First-principles data

| Crystal | Symmetry | Theory | Formation energy [eV/atom] |
|---|---|---|---|
| silver yttrium molybdate (YAgMo<sub>2</sub>O<sub>8</sub>) | I-4m2 | r2SCAN | -2.29 |
| Rh5Ir2Pt5 | C2/m | r2SCAN | 0.01 |
| AuHo<sub>3</sub>O<sub>6</sub> | P-1 | r2SCAN | -3.06 |
| Pd<sub>2</sub>La<sub>2</sub>Si | Immm | r2SCAN | -0.87 |